| Formula | Symmetry | System | Functional | Remark | Result | experimental value |
|---|---|---|---|---|---|---|
| MnFe2Ni9 | P-3m1 | - | SevenNet-l3i5 (machine-learned potential) | - | Hill-averaged shear modulus G_H 79.71 GPa; Hill Young's modulus E_H 209.4 GPa; elastic stiffness c11 323.2 GPa; elastic stiffness c12 136.8 GPa; elastic stiffness c13 109.9 GPa; elastic stiffness c33 327.1 GPa | - |
| ZnCoTe₂ | P4̄m2 | - | MACE-MPA-0 (machine-learned potential) | - | Hill-averaged shear modulus G_H 20.25 GPa; Hill Young's modulus E_H 52.33 GPa; maximum phonon frequency at Γ (simulation cell) 216.6 1/cm; Poisson's ratio (Hill) 0.292; longitudinal acoustic velocity (polycrystalline average) 3.439 km s⁻¹; transverse elastic wave velocity in the polycrystal 1.864 km s⁻¹ | - |
| Zn2SnGeO6 | R3 | - | DFT (PBE) | - | Hill-averaged shear modulus G_H 82.08 GPa; Hill Young's modulus E_H 213.6 GPa; elastic stiffness c11 320.6 GPa; elastic stiffness c12 142.1 GPa; elastic stiffness c13 109.4 GPa | - |
| MoSnSi | P3212 | - | MACE-MPA-0 (machine-learned potential) | - | Hill-averaged shear modulus G_H 62.41 GPa; Hill Young's modulus E_H 168.0 GPa; elastic stiffness c11 252.1 GPa; elastic stiffness c12 139.3 GPa; elastic stiffness c13 144.6 GPa; elastic stiffness c33 276.2 GPa | - |
| WTaCN | Pmm2 | - | MACE-MPA-0 (machine-learned potential) | - | Hill-averaged shear modulus G_H 141.2 GPa; Hill Young's modulus E_H 374.6 GPa; Poisson's ratio (Hill) 0.326; longitudinal acoustic velocity (polycrystalline average) 5.989 km s⁻¹; transverse elastic wave velocity in the polycrystal 3.041 km s⁻¹; θ_D from elastic constants 461.6 K | - |
| Mn | Im-3m | - | MACE-MPA-0 (machine-learned potential) | not the ground state | Hill-averaged shear modulus G_H 77.22 GPa; Hill Young's modulus E_H 189.3 GPa; elastic stiffness c11 161.3 GPa; elastic stiffness c12 91.63 GPa; elastic stiffness c44 130.5 GPa | Mn (α, I-43m): Young's modulus = 198 GPa (polycrystal, 298 K, annealed); Mn (α, cubic, I-43m): shear modulus = 78 GPa |
| MgNaAs | P4/nmm | - | DFT (PBEsol) | - | Hill-averaged shear modulus G_H 21.20 GPa; Hill Young's modulus E_H 53.03 GPa; elastic stiffness c11 79.36 GPa; elastic stiffness c12 6.61 GPa; elastic stiffness c13 20.13 GPa | - |
| AlGa₂As₃ | I4̄m2 | constrained to the In₂AlAs₃ lattice | PET-OMAD-S (machine-learned potential) | - | Hill-averaged shear modulus G_H 33.70 GPa; Hill Young's modulus E_H 75.86 GPa; elastic stiffness c11 82.42 GPa; elastic stiffness c12 2.46 GPa; elastic stiffness c13 16.34 GPa; elastic stiffness c33 68.81 GPa | - |
| 4H-SiC | - | relaxed from P63mc | Vashishta (force field) | - | Hill-averaged shear modulus G_H 130.8 GPa; Hill Young's modulus E_H 330.2 GPa | Young's modulus = 440 GPa (4-layer polytype, ceramic, mixed 4H/6H, powder with 0.22 wt% O, 3.19 g/cm3); SiC (alpha, P63mc): shear modulus = 186 GPa (293 K) |
| 4H-SnS₂ | P6₃mc | - | PBE+D3(BJ) | - | Hill-averaged shear modulus G_H 23.51 GPa; Hill Young's modulus E_H 57.76 GPa; structural energy difference relative to the Fd3̄m form -4.56 meV/atom; Poisson's ratio (Hill) 0.229 | - |
| AlPt₂ | P6₃/mmc | - | EAM (force field) | doubtful: it relaxed to a cell whose proportions differ from the given one's by over 8% | Hill-averaged shear modulus G_H 17.58 GPa; Hill Young's modulus E_H 50.81 GPa; Poisson's ratio (Hill) 0.446; longitudinal acoustic velocity (polycrystalline average) 3.459 km s⁻¹; transverse elastic wave velocity in the polycrystal 1.084 km s⁻¹; θ_D from elastic constants 147.6 K | - |
| BaTiSb2 | I4/mmm | - | SevenNet-l3i5 (machine-learned potential) | - | Hill-averaged shear modulus G_H 16.29 GPa; Hill Young's modulus E_H 43.00 GPa; elastic stiffness c11 61.54 GPa; elastic stiffness c12 30.17 GPa; elastic stiffness c13 29.29 GPa; elastic stiffness c33 57.70 GPa | - |
| ZrSSe | P3m1 | - | rev-vdW-DF2 | - | Hill-averaged shear modulus G_H 24.70 GPa; Hill Young's modulus E_H 60.08 GPa; elastic stiffness c11 120.9 GPa; elastic stiffness c12 24.92 GPa; elastic stiffness c13 8.78 GPa | - |
| WTi2SnS8 | C2/m | - | PET-MAD-S 1.6 (machine-learned potential) | - | Hill-averaged shear modulus G_H 29.49 GPa; Hill Young's modulus E_H 71.03 GPa | - |
| wurtzite CdS | P63mc | - | PET-OMat-S+D3(BJ) (machine-learned potential) | - | Hill-averaged shear modulus G_H 15.85 GPa; Hill Young's modulus E_H 43.60 GPa; Poisson's ratio (Hill) 0.376; longitudinal acoustic velocity (polycrystalline average) 4.092 km s⁻¹; transverse elastic wave velocity in the polycrystal 1.825 km s⁻¹; θ_D from elastic constants 209.1 K | shear modulus = 15 GPa (hexagonal, polycrystal, 293 K), Young's modulus = 42 GPa (hexagonal, polycrystal, 293 K), Poisson's ratio = 0.38, longitudinal speed of sound = 4.24 km/s (wurtzite), transverse speed of sound = 1800 m/s (hexagonal, point group 6mm, single crystal, shear mode), Debye temperature = 215 K (from elastic constants, low-temperature limit, T = 0) |
| Zn₂C | Pnnm | - | PET-MAD-S 1.6 (machine-learned potential) | - | Hill-averaged shear modulus G_H 69.25 GPa; Hill Young's modulus E_H 176.8 GPa; Poisson's ratio (Hill) 0.276; longitudinal acoustic velocity (polycrystalline average) 5.921 km s⁻¹; transverse elastic wave velocity in the polycrystal 3.291 km s⁻¹; θ_D from elastic constants 472.0 K | - |
| CuGaBr4 | P2/m | - | PET-OMAD-S+D3(BJ) (machine-learned potential) | - | Hill-averaged shear modulus G_H 11.37 GPa; Hill Young's modulus E_H 30.10 GPa; Poisson's ratio (Hill) 0.324 | - |
| ZnCuFeMo | P4mm | - | PET-OMat-S (machine-learned potential) | - | Hill-averaged shear modulus G_H 58.31 GPa; Hill Young's modulus E_H 155.5 GPa; elastic stiffness c11 259.5 GPa; elastic stiffness c12 82.78 GPa; elastic stiffness c13 132.6 GPa; elastic stiffness c33 189.2 GPa | - |
| YLaH₆O₆ | P6̄ | - | MACE-MPA-0 (machine-learned potential) | doubtful: the cell is unstable against strain in DFT | Hill-averaged shear modulus G_H 11.87 GPa; Hill Young's modulus E_H 33.66 GPa; elastic stiffness c11 93.03 GPa; elastic stiffness c12 43.87 GPa; elastic stiffness c13 50.94 GPa; elastic stiffness c33 152.8 GPa | - |
| cubic AlKO₂ | - | - | DFT (LDA) | - | Hill-averaged shear modulus G_H 34.39 GPa; Hill Young's modulus E_H 92.65 GPa; elastic stiffness c11 113.1 GPa; elastic stiffness c12 95.12 GPa; elastic stiffness c44 76.71 GPa | - |
| Al₃Ti₅N₈ | C2/m | - | PET-OMat-S (machine-learned potential) | - | Hill-averaged shear modulus G_H 164.5 GPa; Hill Young's modulus E_H 407.2 GPa; Poisson's ratio (Hill) 0.238; longitudinal acoustic velocity (polycrystalline average) 9.924 km s⁻¹; transverse elastic wave velocity in the polycrystal 5.820 km s⁻¹; θ_D from elastic constants 915.5 K | - |
| B2 LuAu | - | - | SevenNet-l3i5 (machine-learned potential) | - | Hill-averaged shear modulus G_H 21.20 GPa; Hill Young's modulus E_H 59.23 GPa; elastic stiffness c11 115.2 GPa; elastic stiffness c12 86.03 GPa; elastic stiffness c44 27.26 GPa; Poisson's ratio (Hill) 0.397 | - |
| MgGeN₂ | R3m | - | PBE+D3 | - | Hill-averaged shear modulus G_H 59.11 GPa; Hill Young's modulus E_H 152.0 GPa; elastic stiffness c11 215.8 GPa; elastic stiffness c12 82.47 GPa; elastic stiffness c13 46.99 GPa | - |
| Zn₂STe | R3m | - | PET-OMAD-S (machine-learned potential) | - | Hill-averaged shear modulus G_H 25.74 GPa; Hill Young's modulus E_H 67.30 GPa; elastic stiffness c11 99.78 GPa; elastic stiffness c12 37.95 GPa; elastic stiffness c13 34.80 GPa; elastic stiffness c33 108.8 GPa | - |
| Sn₂InAu | P3̄m1 | - | PET-MAD-S 1.6 (machine-learned potential) | - | Hill-averaged shear modulus G_H 14.16 GPa; Hill Young's modulus E_H 38.43 GPa; elastic stiffness c11 76.92 GPa; elastic stiffness c12 45.89 GPa; elastic stiffness c13 33.55 GPa; elastic stiffness c33 46.87 GPa | - |
| CsTlI3 | Pm-3m | - | SevenNet-l3i5 (machine-learned potential) | - | Hill-averaged shear modulus G_H 5.34 GPa; Hill Young's modulus E_H 14.12 GPa; maximum phonon frequency at Γ (simulation cell) 73.06 1/cm; Poisson's ratio (Hill) 0.322; longitudinal acoustic velocity (polycrystalline average) 2.051 km s⁻¹; transverse elastic wave velocity in the polycrystal 1.050 km s⁻¹ | - |
| Al₂Cr₃WC₂ | P3m1 | - | PET-OMat-S (machine-learned potential) | - | Hill-averaged shear modulus G_H 110.4 GPa; Hill Young's modulus E_H 274.0 GPa; elastic stiffness c11 321.7 GPa; elastic stiffness c12 82.18 GPa; elastic stiffness c13 116.8 GPa; elastic stiffness c33 312.7 GPa | - |
| Ta₂LiNaO₆ | R3 | - | MACE-MPA-0 (machine-learned potential) | - | Hill-averaged shear modulus G_H 70.63 GPa; Hill Young's modulus E_H 172.6 GPa; elastic stiffness c11 200.5 GPa; elastic stiffness c12 40.97 GPa; elastic stiffness c13 60.69 GPa; elastic stiffness c33 206.3 GPa | - |
| Ga₃PAs₂ | Imm2 | - | PET-MAD-S 1.6 (machine-learned potential) | - | Hill-averaged shear modulus G_H 42.79 GPa; Hill Young's modulus E_H 105.8 GPa | - |
| AlIn₆BN₈ | P4̄2m | - | MACE-MPA-0 (machine-learned potential) | - | Hill-averaged shear modulus G_H 57.62 GPa; Hill Young's modulus E_H 151.0 GPa; elastic stiffness c11 176.8 GPa; elastic stiffness c12 108.1 GPa; elastic stiffness c13 110.1 GPa; elastic stiffness c33 182.2 GPa | - |
| CdSrF₄ | R3̄m | - | PET-MAD-S 1.6 (machine-learned potential) | - | Hill-averaged shear modulus G_H 30.85 GPa; Hill Young's modulus E_H 83.15 GPa; elastic stiffness c11 126.2 GPa; elastic stiffness c12 72.57 GPa; elastic stiffness c13 71.73 GPa; elastic stiffness c33 134.2 GPa | - |
| TiCo₂RuSi₄ | R3̄m | - | SevenNet-0 (machine-learned potential) | - | Hill-averaged shear modulus G_H 50.93 GPa; Hill Young's modulus E_H 139.7 GPa; elastic stiffness c11 299.9 GPa; elastic stiffness c12 157.3 GPa; elastic stiffness c13 141.8 GPa; elastic stiffness c33 194.6 GPa | - |